Formula	Symmetry	Functional	Mean atomic volume [Å³/atom]
K$_{2}$PbCd$_{2}$Te$_{4}$	C2/m, no. 12	r2SCAN+rVV10	34.8
PbCd6O8	Fm-3m	DFT (r2SCAN)	13.9